Within r²SCAN+rVV10, Ta2VS6 in C2/m, No. 12 is found to have an average QTAIM charge of Ta of 2.12 e, an average QTAIM charge of V of 1.43 e and an average QTAIM charge of S of -0.95 e. Within DFT (r2SCAN), AgCuAsS4 in I-4, No. 82 is found to have an electronic DOS at the Fermi energy of 0.61 per eV per atom. C20H5F5 in P-1, No. 2 was studied in r²SCAN+rVV10, where its volume equals 11.9 Å^3/atom. Within DFT (r2SCAN), Ca3In2Ge4 in C2/m, No. 12 is found to have a K0 of 51 GPa. PbSnPoSe in R3m, No. 160 was studied in r²SCAN+rVV10, where its electron occupation of the 6p subshell per polonium atom equals 4.3, its centre of gravity of the occupied Po 6p states with respect to the top of the valence band equals -2.47 eV, its electron occupation of the 4p subshell per selenium atom equals 4.5 and its centre of gravity of the occupied Se 4p states with respect to the top of the valence band equals -2.99 eV. Within r²SCAN+rVV10, BiAtCl2 in C2/m is found to have a formation energy of -0.91 eV atom⁻¹. Within r²SCAN+rVV10, Zr3SbSe8 in R-3m, No. 166 is found to have an average QTAIM charge of Zr of 2.04 e, an average QTAIM charge of Sb of 1.17 e and an average QTAIM charge of Se of -0.91 e. Within r²SCAN+rVV10, Sc5Sb4Te in I4/m, No. 87 is found to have a minimum Sc–Sb interatomic distance of 2.89 Å and a minimum Sc–Te interatomic distance of 2.93 Å. Within DFT (r2SCAN), Sc6Ag5Zn in Immm, No. 71 is found to have a hyperbolic bandwidth of 0.00 eV and an avg. Im ε_inter for λ from 800 to 2500 nm of 16. Within DFT (r2SCAN), V3CoRh2 in Cmmm is found to have a slope of ln(magnetic moment) vs. ln(volume) of 4.80 and a bulk modulus (K) of 210 GPa. Ag3ReCl7 in Cm was studied in r²SCAN+rVV10, where its conduction-band effective mass equals 2.60 m₀. ScZr2Sb in Cmcm, No. 63 was studied in DFT (r2SCAN), where its CIELAB lightness L* equals 74, its CIELAB a* equals -2, its b* value equals 1 and its CIELAB chroma equals 2. Within DFT (r2SCAN), Ni7InGe2 in I4/mmm is found to have a hyperbolic bandwidth of 0.00 eV and an avg. Im ε_inter for λ from 800 to 2500 nm of 48. Within r²SCAN+rVV10 shifted to the HSE06 gap, Sc(SeH)Se in Pmn2_1, No. 31 is found to have a n (E ∥ a, λ = 589 nm) of 2.81, a refractive index along the b axis at 589 nm of 2.55 and a c-axis refractive index at 589 nm of 3.11. Ca2CuSi in P2_1/m, No. 11 was studied in DFT (r2SCAN), where its formation energy equals -0.37 eV atom⁻¹. Cs4CdZnSn2 in C2/m was studied in r²SCAN shifted to the HSE06 gap, where its long-wavelength index of refraction equals 3.07, its optical permittivity ε_opt equals 9.45, its index of refraction n for 589 nm light equals 3.38, its long-wavelength birefringence equals 0.648, its birefringence at 589 nm equals 1.017 and its absorption threshold for vertical transitions at α = 1 μm⁻¹ equals 0.94 eV. Within DFT (r2SCAN), Sc2Rh2Zn in Immm, No. 71 is found to have a spectral position of the reflectivity minimum of 510 nm and a R at the reflectance dip of 47 %. Within DFT (r2SCAN), TiRh2Zn in P4/mmm is found to have a plasma frequency of 2.55 eV, an rms band velocity at the Fermi level of 5.34 ×10⁵ m/s, a ρ·λ of 42.3 ×10⁻¹⁶ Ω m², a lowest plasma frequency ωp of 2.33 eV, a largest intraband plasma frequency of 2.95 eV and an electrical resistivity times electron mean free path (ρ·λ) for transport along the best axis of 32.3 ×10⁻¹⁶ Ω m². CdP3 in Pmmn was studied in DFT (r2SCAN), where its spectral position of the reflectivity minimum equals 560 nm and its R at the reflectance dip equals 27 %. Y6In2C in Fm-3m, No. 225 was studied in DFT (r2SCAN), where its K0 equals 60 GPa. Within DFT (r2SCAN), ScRuRhSi2 in I-4m2, No. 119 is found to have an avg. Bader vol. (Sc) of 11.5 Å^3, an avg. Bader vol. (Ru) of 19.8 Å^3, an avg. Bader vol. (Rh) of 19.5 Å^3 and an avg. Bader vol. (Si) of 13.5 Å^3. Within DFT (r2SCAN), Nb5Sn in Cmmm, No. 65 is found to have an average QTAIM charge of Nb of 0.18 e and an average QTAIM charge of Sn of -0.89 e. Within DFT (r2SCAN), LaRuZn in P2_1/c, No. 14 is found to have an electron occupation of the 3d subshell per zinc atom of 9.9 and a zinc 3d band centre (filled states only, Fermi level at zero) of -7.14 eV. YTaO4 (yttrium orthotantalate) in P2_1/c, No. 14 was studied in DFT (r2SCAN), where its atomisation energy per atom including spin-orbit effects equals 7.37 eV atom⁻¹.